Calculated properties

| Crystal | Symmetry | System | Method | Result |
|---|---|---|---|---|
| In₂GaTe₂Se | No. 164 | +3% isotropic strain within the (112̄0) plane | SevenNet-0 (machine-learned potential) | strain-induced change in total energy 4.804 meV/atom; average of the two in-plane principal stresses (tension taken as positive) 0.830 GPa |
| TaWTi2S8 | P3m1 | - | rVV10 | theoretical band gap 0.00 eV |
| magnesium cadmium mercury selenide Mg₂Cd₃HgSe₆ | No. 156 | - | r2SCAN meta-GGA | harmonic average of the effective mass of holes over crystal directions 0.289 m_0 |
| MgSnSeO₆ | No. 149 | - | SevenNet-0+D3(BJ) (machine-learned potential) | C44 51.20 GPa; Poisson's ratio (Voigt–Reuss–Hill average) 0.288; longitudinal wave velocity of the polycrystalline aggregate 6.345 km s⁻¹; S-wave velocity of the polycrystalline material 3.463 km s⁻¹; Debye temperature (elastic) 513.8 K |